Simulation summary

crystal & case & method & remark & result \\
\hline
SiHCl$_{3}$ on silicon-terminated tetragonal MoSi$_{2}$(112) with a pre-existing C$_{6}$H$_{6}$ coverage of 1.8 per nm² & periodic surface cell of 1.65 square nanometres & rev-vdW-DF2 & - & net Bader charge on the adsorbate -0.07 e; work function change on adsorption 0.13 eV; highest harmonic wavenumber of the adsorbate 2226 cm-1 \\
Ir(CH$_{2}$CHCH$_{2}$)(CO)$_{3}$ adsorbed on Ir(111) already carrying 7.4 O adatoms per square nanometre & periodic surface cell of 1.61 square nanometres & rev-vdW-DF2 & a ligand is bound by another atom than usual; an adsorbed state may be short-lived & net Bader charge on the adsorbate -0.17 e; work function change on adsorption -0.65 eV; highest harmonic wavenumber of the adsorbate 3149 cm-1 \\
MgCp2 adsorbed on Si(111), with one Cl on each top Si atom & molecular adsorption, coverage 0.87 nm⁻² & r2SCAN+rVV10 & - & net Bader charge on the adsorbate 0.02 e; vacuum level shift on adsorption -0.04 eV \\
Si$_{2}$Cl$_{6}$ on Si-terminated Mo$_{3}$Si(110) with 7.4 Cl atoms per nm² preadsorbed & periodic surface cell of 1.35 square nanometres & rev-vdW-DF2 & - & net Bader charge on the adsorbate 0.01 e; work function change on adsorption -0.06 eV; highest harmonic wavenumber of the adsorbate 590 cm-1 \\
CHNC on the mixed cobalt/silicon-terminated CoSi$_{2}$ (110) surface & - & rev-vdW-DF2 & - & net Bader charge on the adsorbate -1.21 e; work function change on adsorption (one adsorbate per 1.21 nm²) -0.16 eV; highest harmonic wavenumber of the adsorbate 3011 cm-1 \\
CH$_{3}$NC(CH$_{3}$)O/Co(0001) adsorption system & - & rev-vdW-DF2 & - & net Bader charge on the adsorbate -0.55 e; work function change on adsorption (one adsorbate per 0.85 nm²) -1.25 eV; highest harmonic wavenumber of the adsorbate 3067 cm-1 \\
Cl_ad on the Si-terminated TaSi$_{2}$(10$\bar{1}$2) slab already bearing 3.9 N(CH$_{3}$)$_{2}$ adsorbates per nm² & periodic surface cell of 1.53 square nanometres & rev-vdW-DF2 & - & net Bader charge on the adsorbate -0.70 e; work function change on adsorption -0.02 eV; highest harmonic wavenumber of the adsorbate 224 cm-1 \\
AlCl3* on Al/Rh-terminated RhAl(110) precovered with 15.8 Al*/nm² & slab area 1.01 × 10⁻¹⁴ cm² per cell & rev-vdW-DF2 & the surface itself rearranges & net Bader charge on the adsorbate -1.19 e; work function change on adsorption 0.57 eV; highest harmonic wavenumber of the adsorbate 494 cm-1 \\
Ta((CH3)3CN)(HN(CH3)2)(NH) adsorbed on N-terminated ε-TaN(10-11) & - & rev-vdW-DF2 & - & net Bader charge on the adsorbate -0.33 e; work function change on adsorption (one adsorbate per 1.96 nm²) -0.91 eV; highest harmonic wavenumber of the adsorbate 3332 cm-1 \\
atomic H adsorbed on Al/Sc-terminated Al3Sc(111) precovered with 2.5 Me-amd per nm² & 2.03 nm² cell, Me-amd: N,N'-dimethylacetamidinate & rev-vdW-DF2 & - & net Bader charge on the adsorbate -0.81 e; work function change on adsorption 0.00 eV; highest harmonic wavenumber of the adsorbate 1072 cm-1 \\
Al(CH$_{3}$)$_{3}$ adsorbed on Mo(321) already carrying 7.2 Cl adatoms per square nanometre & periodic surface cell of 1.11 square nanometres & rev-vdW-DF2 & an adsorbed state may be short-lived & net Bader charge on the adsorbate -0.10 e; work function change on adsorption -0.22 eV; highest harmonic wavenumber of the adsorbate 3045 cm-1 \\
Co(CH3N(CH2)CH2CH2N(CH3)CH3) adsorbed on Al/Co-terminated CoAl(110) precovered with 2.2 I per nm² & 0.91 nm² cell & rev-vdW-DF2 & - & net Bader charge on the adsorbate -0.38 e; work function change on adsorption -1.76 eV; highest harmonic wavenumber of the adsorbate 3036 cm-1 \\
BF$_{3}$ on the rutile SnO$_{2}$ (110) surface, bare & molecular adsorption, coverage 0.78 nm⁻² & r2SCAN+rVV10 & at best metastable, as a reacted form is lower in r2SCAN+rVV10 & net Bader charge on the adsorbate 0.02 e; vacuum level shift on adsorption 0.23 eV \\
H$_{2}$* on bixbyite In$_{2}$O$_{3}$(111) fluorinated with 3.4 bridging F per nm² & molecular adsorption, coverage 0.56 nm⁻² & r2SCAN+rVV10 & - & net Bader charge on the adsorbate 0.01 e; vacuum level shift on adsorption -0.06 eV \\
Rh(PF$_{3}$)/Rh(100) adsorption system & - & rev-vdW-DF2 & a ligand is bound by another atom than usual & net Bader charge on the adsorbate -0.03 e; work function change on adsorption (one adsorbate per 1.16 nm²) 0.06 eV; highest harmonic wavenumber of the adsorbate 788 cm-1 \\
atomic H adsorbed on Al-terminated RuAl(100) precovered with 2.5 Me-amd per nm² & 1.61 nm² cell, Me-amd: N,N'-dimethylacetamidinate & rev-vdW-DF2 & - & net Bader charge on the adsorbate -0.76 e; work function change on adsorption 0.18 eV; highest harmonic wavenumber of the adsorbate 1560 cm-1 \\
MgCp2 adsorbed on hydroxylated monoclinic HfO2(001), with 7.6 bridging OH per nm² & molecular adsorption, coverage 0.95 nm⁻² & r2SCAN+rVV10 & partly dissociated, with a bond stretched by over 18% & net Bader charge on the adsorbate 0.16 e; vacuum level shift on adsorption 0.51 eV \\
HI adsorbed on Ru(0001) already carrying 2.0 CH$_{2}$CHCHCH$_{2}$ adsorbates per square nanometre & periodic surface cell of 1.02 square nanometres & rev-vdW-DF2 & - & net Bader charge on the adsorbate -0.01 e; work function change on adsorption -0.19 eV; highest harmonic wavenumber of the adsorbate 1390 cm-1 \\
HBr on hexagonal La$_{2}$O$_{3}$(0001) after fluorination, bearing 15.0 F per square nanometre & molecular adsorption, coverage 0.83 nm⁻² & r2SCAN+rVV10 & one of several forms of this termination; the surface is metastable, as it has a lower form; at best metastable, as a reacted form is lower in r2SCAN+rVV10 & net Bader charge on the adsorbate 0.03 e; vacuum level shift on adsorption -0.09 eV \\
SiMe3(NMe2) adsorbed on fluorinated anatase TiO2(001), with 4.7 terminal F per nm² & coverage 0.78 per nm², intact & r2SCAN+rVV10 & the real surface's reconstruction is left out & net Bader charge on the adsorbate 0.20 e; vacuum level shift on adsorption -1.21 eV \\
cyclo[CCHCHCHCH] adsorbed on Al/Cu-terminated θ-CuAl2(101) & - & rev-vdW-DF2 & - & net Bader charge on the adsorbate -1.31 e; work function change on adsorption (one adsorbate per 1.41 nm²) -0.07 eV; highest harmonic wavenumber of the adsorbate 3127 cm-1 \\
SiMe3(OMe) adsorbed on bare monoclinic ZrO2(-111) & molecular adsorption, coverage 0.75 nm⁻² & r2SCAN+rVV10 & at best metastable, as a reacted form is lower in r2SCAN+rVV10 & net Bader charge on the adsorbate 0.03 e; vacuum level shift on adsorption -0.86 eV \\
ZrCl$_{4}$(ads) on clean Nb(110) & molecular adsorption, coverage 0.81 nm⁻² & r2SCAN+rVV10 & partly dissociated, with a bond stretched by over 18% & net Bader charge on the adsorbate -1.75 e; work function change on adsorption -0.56 eV \\
N$_{2}$O* on bixbyite Y$_{2}$O$_{3}$(111) fluorinated with 3.1 bridging F per nm² & molecular adsorption, coverage 0.52 nm⁻² & r2SCAN+rVV10 & - & net Bader charge on the adsorbate -0.01 e; vacuum level shift on adsorption -0.06 eV \\